DFT results

- rock-salt ZrN (Fm3̄m, No. 225), (001) in-plane biaxial strain of +1.6%: DFT-PBEsol lowest optical phonon at the zone centre (negative if imaginary) 456.2 cm⁻¹
- SnPbGe₂Se₄ (Pm, No. 6), (001) in-plane biaxial strain of +0.75%: rVV10 longest distance from Se to its first shell of neighbours 3.527 Å, strain normal to the (001) plane -0.384 %
- LuRh₃C (Pm3̄m, No. 221): DFT-PBEsol (remark: without LO-TO splitting) highest zone-center phonon frequency 397 cm-1
- ordered GaAs₀.₂Sb₀.₈ (R3m, No. 160): DFT-r2SCAN (remark: doubtful) density of states within about 0.2 eV of the Fermi level 0.020 states/eV per atom